Computed values

## Ba$_3$NiSb$_2$O$_9$ (space group P$\bar{3}$m1)
r2SCAN+U results
mean spins with what they induce (Ni): 2 μB